Computed values

* Ga1 Te4 V2 in C2/m: r2SCAN+rVV10 occupation n_4s per Ga atom 1.6, occupied Ga 4s band center relative to the Fermi level -4.86 eV, occupation n_4p per Ga atom 1.6, occupation n_3d per V atom 3.8, occupied V 3d band center relative to the Fermi level -1.58 eV, occupation n_5s per Te atom 1.8
* F5 Ni1 Ru1 in C2/c: r2SCAN+U occupation n_3d per Ni atom 8.1, band center ε_3d − E_VBM of occupied Ni states -4.46 eV, occupation n_4d per Ru atom 6.0, band center ε_4d − E_VBM of occupied Ru states -2.49 eV, occupation n_2p per F atom 5.6, band center ε_2p − E_VBM of occupied F states -5.68 eV
* tantalum(IV) telluride in P63/mmc: r2SCAN+rVV10 occupation n_5d per Ta atom 4.1, occupied Ta 5d band center relative to the Fermi level -2.67 eV, occupation n_5s per Te atom 1.8, occupied Te 5s band center relative to the Fermi level -11.53 eV, occupation n_5p per Te atom 4.2, occupied Te 5p band center relative to the Fermi level -3.21 eV
* K6 Np1 O6 in R-3: r2SCAN+U occupation n_2p per O atom 4.9, band center ε_2p − E_VBM of occupied O states -1.26 eV
* scandium(III) tellurite in P21/c: r2SCAN occupation n_2p per O atom 5.0, band center ε_2p − E_VBM of occupied O states -2.47 eV
* PdSbS in Pca21: r2SCAN occupation n_4d per Pd atom 9.1, occupied Pd 4d band center relative to the Fermi level -3.69 eV, occupation n_5s per Sb atom 1.7, occupied Sb 5s band center relative to the Fermi level -9.48 eV, occupation n_5p per Sb atom 2.9, occupied Sb 5p band center relative to the Fermi level -4.05 eV
* Ir1 Rh1 in C2/m: r2SCAN occupation n_4d per Rh atom 8.1, occupied Rh 4d band center relative to the Fermi level -3.39 eV, occupation n_5d per Ir atom 7.8, occupied Ir 5d band center relative to the Fermi level -3.93 eV
* Mn4Fe3Ga2 in P-1: r2SCAN occupation n_4p per Ga atom 2.9, occupied Ga 4p band center relative to the Fermi level -3.55 eV
* Ga2 La1 Ru2 in I4/mmm: r2SCAN occupation n_4s per Ga atom 1.1, occupied Ga 4s band center relative to the Fermi level -6.80 eV, occupation n_4p per Ga atom 1.9, occupied Ga 4p band center relative to the Fermi level -3.11 eV
* Ca5N2S2 in C2/m: r2SCAN occupation n_2p per N atom 4.9, band center ε_2p − E_VBM of occupied N states -0.67 eV, occupation n_3p per S atom 5.4, band center ε_3p − E_VBM of occupied S states -2.65 eV
* Gd1 In2 La1 Ni4 in Pmm2: r2SCAN occupation n_5p per In atom 2.2, occupied In 5p band center relative to the Fermi level -2.59 eV
* Pa1 Se4 Tl4 in C2/m: r2SCAN+rVV10 occupation n_4p per Se atom 4.4, band center ε_4p − E_VBM of occupied Se states -3.01 eV